Computed values

| Compound | Space group | Case | Method | Remark | Ionization energy [eV] |
|---|---|---|---|---|---|
| ordered Cd0.8Zn0.2S0.8Te0.2 | R3m | (11-20) surface plane, 6.2 Å thick | vdW-DF-cx | - | 5.64 |
| tetragonal AgInSe2 | - | (110) surface plane, 8.6 Å thick | DFT-LDA | - | 5.77 |
| KO2Tl | R-3m | (11-20) surface plane, 6.9 Å thick | mBEEF | - | 4.94 |
| ordered Ba2As0.5P0.5 | P4/mmm | (101) surface plane, 8.8 Å thick | GGA-PBEsol | - | 1.87 |
| CaO8Ti2W | C2/m | (100) surface plane, 7.0 Å thick | MGGAC | - | 7.76 |
| MnO4Ti | P2/c | (001) surface plane, 7.3 Å thick | DFT-LDA | not the ground state | 6.38 |
| CrLiSe2 | R-3m | (11-20) surface plane, 11.0 Å thick | HISS | - | 5.73 |
| AlGa4N2P3 | R3m | (11-20) surface plane, 7.2 Å thick | optB88-vdW | - | 5.65 |
| trirutile O6Ta2V | - | (100) surface plane, 9.5 Å thick | r²SCAN | not the ground state | 5.20 |
| wolframite-type GaO4Ta | - | (010) surface plane, 5.6 Å thick | SOGGA | doubtful: the cells may differ in a second way, such as a distortion that only some of them made, so their differences needn't come from the stated change | 7.32 |
| F2HTl | - | thin (100)-oriented layer, ≈9-Å-thick layer, indices in the ordered crystal's lattice basis | DFT-LDA | - | 7.20 |
| ordered HfS0.5Se1.5 | P2/m | 2D form, 2-layer stack | HSE06+D3 | - | 6.21 |